r2SCAN+rVV10 run on bare Ge(100) p(2×2) surface with tilted dimers, surface Ge atom (bonded to 3 Ge, and to C of the adsorbate; 0.5 Å below the adsorbate-free surface's top heavy atom) beside intact adsorbed Pt(MeCp)Me3, adsorbed at an areal density of 0.78/nm² (remark: partly dissociated, with a bond stretched by over 18%; at best metastable, as a reacted form is lower) finished: shortest bond length Ge-Ge = 2.44 Å, longest bond length Ge-Ge = 2.50 Å, bond length Ge-C (to the adsorbate) = 2.07 Å